DFT results

According to DFT (PBEsol), a neutral Se vacancy (6-fold site) in Ca6YSe8 [Fm-3m] (30-atom cell) has a density of states within about 0.4 eV of the Fermi energy of 0.028 states/eV per atom. At the HSE06 hybrid DFT level, Ag on the Ti site (AgTi) in orthorhombic TiTaAl4 [No. 63] (substitution level 1/6) shows a substitutional energy of 1.94 eV. According to DFT-LDA, a neutral Zn-on-Cd antisite in Cd3ZnSe4 [P-43m] (32-atom cell) has a calculated largest gap near E_F of 0.696 eV and a calculated E_LUMO − E_HOMO of 0.696 eV. At the DFT-LDA level, Cd on the Co site (CdCo) in tetragonal Mn2FeCoN4 [No. 82] (substitution level 1/4) shows a density of states within about 0.4 eV of the Fermi energy of 0.755 states/eV per atom. At the HSE06 hybrid DFT level, C substituting for As (next to 2 B) in InGaBAs3 [Imm2] (1 in 15) (remark: doubtful: it includes the strain energy of another functional's geometry) shows a substitutional energy of 2.39 eV. According to r2SCAN meta-GGA, the (0001) rhombohedral Mn2Bi3 surface [No. 167] (8.7 Å slab) has a surface energy σ of 0.79 J/m². According to r2SCAN+rVV10, the (010) monoclinic Co2Pt2NiAl surface [No. 12] (5.5 Å slab) (remark: doubtful: it includes the strain energy of another functional's geometry) has a surface energy σ of 2.35 J/m². At the HSE06 hybrid DFT level, the (110) surface of Ta4MoCr [P4/mmm] (8.9 Å film) (remark: doubtful: it includes the strain energy of another functional's geometry) shows a surface energy σ of 2.75 J/m². At the r2SCAN meta-GGA level, tetragonal Ag10Au2AlSn3 [No. 99] (middle dopant–dopant configuration) (remark: doubtful) shows a density of states within about 0.4 eV of the Fermi energy of 0.268 states/eV per atom. According to HISS, the (010) monoclinic Ba3MoO6 surface [No. 12] (12.1 Å slab) (remark: doubtful: the cells may differ in a second way, such as a distortion that only some of them made, so their differences needn't come from the stated change) has a calculated E_gap of 4.38 eV. At the r2SCAN+rVV10 level, Si on the Bi site (SiBi) in monoclinic GeBiTe3 [No. 11] (x_Si = 12.5%) shows a lattice parameter along the a axis of 7.155 Å, a length of lattice vector b of 4.147 Å, a cell length c of 10.62 Å, an average distance from the dopant site to its 6 nearest neighbors of 2.768 Å and a ΔV_atom/V_atom of -0.875 %. According to HSE06 hybrid DFT, a neutral Ni-site vacancy (VNi) (site 2 of 3) in monoclinic PdNi3N [No. 12] (30-atom cell, chemical potentials of the pure elements) (remark: doubtful: it includes the strain energy of another functional's geometry) has a defect formation energy of 0.76 eV.